crystal  symmetry  method  Sa (undoped, 900 K) [μV/K]  thermopower S (undoped, b direction, 900 K) [μV/K]  intrinsic Scc(900 K) [μV/K]
orthorhombic BaAg2TiS4  I222  HSE06+SOC  534  576  422